| Crystal | System | Theory | Remark | Result |
|---|---|---|---|---|
| reaction MoCl<sub>4</sub>* + SiCl<sub>3</sub>* → MoCl<sub>3</sub>* + SiCl<sub>4</sub>* on the Si-terminated Mo<sub>5</sub>Si<sub>3</sub>(110) surface | - | harmonic transition-state theory on optB88-vdW//rev-vdW-DF2 | the same calculation in rev-vdW-DF2 missed its lab check on barriers; a bond is so stretched that an adsorbate may be little more than its pieces; close to its periodic image, so may depend on the cell's size; the barrier may be far too high, as the path may not begin at the reactant's lowest pose; the path's real top is probably higher; only an estimate, as no saddle converged | log10 of the forward rate constant in s⁻¹ at 200 °C, per site at unit coverages -7.4; log10 of the forward rate constant in s⁻¹ at 300 °C, per site at unit coverages -3.8; log10 of the forward rate constant in s⁻¹ at 400 °C, per site at unit coverages -1.3 |
| the reaction Si2H6* → SiH3SiH2* + H* on Ni/Si-terminated NiSi(111) precovered with 8.6 CO per nm² | 1.16 nm² cell | harmonic transition-state theory on optB88-vdW//rev-vdW-DF2 | the same calculation in rev-vdW-DF2 missed its lab check on clean surfaces' barriers; the surface itself rearranges; the layer rearranges into a higher form than its reference, and a lower one may exist | log10 k<sub>f</sub>(200 °C) in s⁻¹ -1.6; log10 k<sub>f</sub>(300 °C) in s⁻¹ 0.7; log10 k<sub>f</sub>(400 °C) in s⁻¹ 2.4; log10 of the reverse rate constant in s⁻¹ at 300 °C, per site at unit coverages 3.6; base-10 logarithm of the reaction probability per incident gas molecule at 300 °C, if not blocked by the layer -10.9 |
| reaction Ru(cymene)(chd)* → Ru(cyclo[C(CH(CH2)(CH3))CHCHC(CH3)CHCH])(chd)* + H* on Ru(10-15) precovered with 0.6 cymene per nm² | 1.69 nm² cell, chd: 1,3-cyclohexadiene, cymene: p-cymene | harmonic transition-state theory on RPBE//rev-vdW-DF2 | an adsorbate's ring lies on the surface, and has nearly left its metal; it may split as it lands; the search may have missed a lower arrangement of the layer; may be too fast, as any rise to the separated fragments isn't counted | log10 k<sub>f</sub>(200 °C) in s⁻¹ 5.4; log10 k<sub>f</sub>(300 °C) in s⁻¹ 6.7; log10 k<sub>f</sub>(400 °C) in s⁻¹ 7.6 |
| reaction Rh(C2H4)2(acac)* → Rh(C2H4)(acac)* + C2H4* on Rh(211) precovered with 5.6 CH3 per nm² | 1.78 nm² cell, acac: acetylacetonate | harmonic transition-state theory on optB88-vdW//rev-vdW-DF2 | the same calculation in rev-vdW-DF2 missed its lab check on clean surfaces' barriers; DFT didn't follow the whole path; may be too fast, as any rise to the separated fragments isn't counted | log10 k<sub>f</sub>(200 °C) in s⁻¹ 9.8; log10 k<sub>f</sub>(300 °C) in s⁻¹ 10.4; log10 k<sub>f</sub>(400 °C) in s⁻¹ 10.8; base-10 logarithm of the reaction probability per incident gas molecule at 300 °C, if not blocked by the layer -0.9 |
| *CH<sub>3</sub>N(CH<sub>3</sub>)CH<sub>2</sub>CH(O)N(CH<sub>3</sub>)CH<sub>3</sub> → *CH<sub>3</sub>N(CH<sub>3</sub>)CH<sub>2</sub>CHN(CH<sub>3</sub>)CH<sub>3</sub> + *O over Co(0001) | - | harmonic transition-state theory on rev-vdW-DF2 | this method missed its lab check on barriers | log10 k<sub>f</sub>(200 °C) in s⁻¹ 7.6; log10 k<sub>f</sub>(300 °C) in s⁻¹ 8.7; log10 k<sub>f</sub>(400 °C) in s⁻¹ 9.4; log10 of the reverse rate constant in s⁻¹ at 300 °C, per site at unit coverages 6.0 |
| reaction of adsorbed Al(C<sub>2</sub>H<sub>5</sub>)<sub>2</sub> with adsorbed CuI to form adsorbed Al(C<sub>2</sub>H<sub>5</sub>)<sub>2</sub>I and an adsorbed copper atom on Al/Cu-terminated θ-CuAl<sub>2</sub>(101) | - | harmonic transition-state theory on RPBE//rev-vdW-DF2 | - | log10 of the forward rate constant in s⁻¹ at 200 °C, per site at unit coverages 9.5; log10 of the forward rate constant in s⁻¹ at 300 °C, per site at unit coverages 9.9; log10 of the forward rate constant in s⁻¹ at 400 °C, per site at unit coverages 10.1 |
| SiH<sub>2</sub>Cl<sub>2</sub>* → SiH<sub>2</sub>Cl* + Cl* on Si-terminated TaSi<sub>2</sub>(10-12) with 11.8 Si/nm² preadsorbed | surface cell area 1.53 nm² | harmonic transition-state theory on rev-vdW-DF2 | this method missed its lab check on clean surfaces' barriers | log10 k<sub>f</sub>(200 °C) in s⁻¹ 5.7; log10 k<sub>f</sub>(300 °C) in s⁻¹ 6.9; log10 k<sub>f</sub>(400 °C) in s⁻¹ 7.6; log10 of the reverse rate constant in s⁻¹ at 300 °C, per site at unit coverages -1.9; log10 of the fraction of gas-phase collisions with the surface that lead to reaction at 300 °C -5.0 |
| Al(CH<sub>3</sub>CH(CH<sub>2</sub>)CH<sub>3</sub>)3* → Al(CH<sub>3</sub>CH(CH<sub>2</sub>)CH<sub>3</sub>)2* + CH<sub>3</sub>CH(CH<sub>2</sub>)CH<sub>3</sub>* on the Al-terminated (100) surface of RuAl with 3.7 Cl/nm² preadsorbed | surface cell area 1.61 nm² | harmonic transition-state theory on r²SCAN+rVV10//rev-vdW-DF2 | the same calculation in rev-vdW-DF2 missed its lab check on clean surfaces' barriers; may be too fast, as any rise to the separated fragments isn't counted | log10 k<sub>f</sub>(200 °C) in s⁻¹ 4.4; log10 k<sub>f</sub>(300 °C) in s⁻¹ 5.9; log10 k<sub>f</sub>(400 °C) in s⁻¹ 7.0; base-10 logarithm of the reaction probability per incident gas molecule at 300 °C, if not blocked by the layer 0.0 |
| HCN* decomposition into CN* and H* on iridium (111) precovered with 6.8 CN nm⁻² | surface cell area 1.03 nm² | harmonic transition-state theory on r²SCAN+rVV10//rev-vdW-DF2 | the same calculation in rev-vdW-DF2 missed its lab check on clean surfaces' barriers; the barrier may be too high, as the path starts above the reactants' lowest state; the layer rearranges into a higher form than its reference, and a lower one may exist; the search may have missed a lower arrangement of the layer | log10 k<sub>f</sub>(200 °C) in s⁻¹ -7.4; log10 k<sub>f</sub>(300 °C) in s⁻¹ -3.7; log10 k<sub>f</sub>(400 °C) in s⁻¹ -1.2; base-10 logarithm of the reaction probability per incident gas molecule at 300 °C, if not blocked by the layer -7.0 |
| adsorbed CH<sub>2</sub>CHCHC → adsorbed CHCHCHC + adsorbed H on η2-CuAl(001) with Al/Cu termination, lattice axes labelled so that b < c < a | - | harmonic transition-state theory on optB88-vdW//rev-vdW-DF2 | the same calculation in rev-vdW-DF2 missed its lab check on barriers | log10 k<sub>f</sub>(200 °C) in s⁻¹ 3.9; log10 k<sub>f</sub>(300 °C) in s⁻¹ 5.4; log10 k<sub>f</sub>(400 °C) in s⁻¹ 6.5; log10 of the reverse rate constant in s⁻¹ at 300 °C, per site at unit coverages 7.2 |
| the reaction CH3CH2CH3* → CH3CHCH3* + H* on Al-terminated Ni2Al3(10-11) | - | harmonic transition-state theory on optB88-vdW//rev-vdW-DF2 | the same calculation in rev-vdW-DF2 missed its lab check on barriers | log10 k<sub>f</sub>(200 °C) in s⁻¹ 1.9; log10 k<sub>f</sub>(300 °C) in s⁻¹ 3.6; log10 k<sub>f</sub>(400 °C) in s⁻¹ 4.8; log10 of the reverse rate constant in s⁻¹ at 300 °C, per site at unit coverages -0.3; log10 of the fraction of gas-phase collisions with the surface that lead to reaction at 300 °C -8.2 |
| SiCl<sub>3</sub>I(ads) → SiCl<sub>3</sub>(ads) + I(ads) on C54-TiSi<sub>2</sub>(131) (Si/Ti termination, a < b < c) | - | harmonic transition-state theory on RPBE//rev-vdW-DF2 | an adsorbate has partly split; it probably has a faster way to split | log10 k<sub>f</sub>(200 °C) in s⁻¹ 11.3; log10 k<sub>f</sub>(300 °C) in s⁻¹ 11.5; log10 k<sub>f</sub>(400 °C) in s⁻¹ 11.6 |